francium lithium americium chloride Fr2LiAmCl6 (Fm-3m); r²SCAN+rVV10; cell volume per atom 29.5 A^3/atom
Zr-Ag-In compound Zr5AgIn3 (P6_3/mcm); r2SCAN; cell volume per atom 21.9 A^3/atom
HfAc2O2N2 (I4/mmm); r2SCAN; cell volume per atom 16.5 A^3/atom
Y4AuC2Bi (P-6m2); r2SCAN; cell volume per atom 21.8 A^3/atom
strontium calcium palladium arsenide SrCaPd2As2 (P-3m1); r2SCAN; cell volume per atom 22.5 A^3/atom
BaCu2GaS4 (I-42m); r2SCAN; cell volume per atom 21.1 A^3/atom
potassium thallium zirconium sulfide KTlZrS3 (P2_1/m); r²SCAN+rVV10; cell volume per atom 25.0 A^3/atom
La-In-Sn compound La2InSn9 (P4/mmm); r2SCAN; cell volume per atom 27.5 A^3/atom
RbHg2Cl5 (P21/m); r²SCAN+rVV10; cell volume per atom 28.5 A^3/atom
magnesium silicide MgSi (Cmcm); r2SCAN; cell volume per atom 18.6 A^3/atom
La-Cu-Ag compound La2Cu15Ag2 (R-3m); r2SCAN; cell volume per atom 14.6 A^3/atom
Ti-W compound TiW5 (Cmmm); r2SCAN; cell volume per atom 15.8 A^3/atom
AlZnAsS (R3m); r2SCAN; cell volume per atom 21.3 A^3/atom
Er-Ir-Ga compound Er3Ir3Ga8 (Immm); r2SCAN; cell volume per atom 17.6 A^3/atom
Mn2Pd3In (Cmmm); r2SCAN; cell volume per atom 15.7 A^3/atom
SrPb2Sn3Te6 (C2/m); r²SCAN+rVV10; cell volume per atom 33.6 A^3/atom